{"formula": "Ru", "sg": "Fm-3m", "case": "(111) surface, 8.8 Å film", "xc": "r2SCAN", "work function [eV]": 4.91, "measured": "Ru (P63/mmc): work function = 4.6 eV (polycrystal)"}
{"formula": "Hf4C3N(11-20)", "sg": "R-3m, rhombohedral", "case": "film thickness 4.9 Å", "xc": "PBEsol", "work function [eV]": 3.60}
{"formula": "Nb3CN2(010)", "sg": "Immm, orthorhombic", "case": "film thickness 6.6 Å", "xc": "PBEsol", "work function [eV]": 3.38}
{"formula": "BiSb3Se3Te3", "case": "neutral Se-on-Sb antisite (next to 1 Se and 5 Te) in a sheet, 20-atom cell", "xc": "HSE06", "remark": "doubtful: a missing or small moment may come from starting with too little spin, or none", "work function [eV]": 5.64}
{"formula": "YCl (yttrium monochloride)", "sg": "R-3m, rhombohedral", "case": "two-dimensional crystal, N = 3 layers", "xc": "rev-vdW-DF2", "work function [eV]": 4.97}
{"formula": "CoCuAl(110)", "sg": "I4mm, tetragonal", "case": "film thickness 8.0 Å", "xc": "PBEsol", "work function [eV]": 4.77}
{"formula": "CoNiSi2(100)", "sg": "Pmn21, orthorhombic", "case": "film thickness 9.5 Å", "xc": "PBE", "work function [eV]": 4.68}
{"formula": "C54 titanium disilicide(010)", "case": "film thickness 4.1 Å", "xc": "LDA", "work function [eV]": 4.62, "measured": "TiSi2 (Fddd): work function = 3.95 eV"}
{"formula": "IrPdSi2(100)", "sg": "Pmn21, orthorhombic", "case": "film thickness 3.5 Å", "xc": "PBE", "work function [eV]": 4.59}
{"formula": "FeB-type titanium monosilicide(100)", "sg": "Pnma, orthorhombic", "case": "film thickness 9.7 Å", "xc": "WC", "work function [eV]": 2.69}
{"formula": "WAs", "sg": "I41md", "case": "(110) surface, 3.5 Å film", "xc": "PBEsol", "work function [eV]": 4.56}
{"formula": "VTaC2", "case": "(11-20) film, about 9 Å thick ({110} on the underlying cubic axes), with W for the outermost V", "xc": "WC", "work function [eV]": 4.31}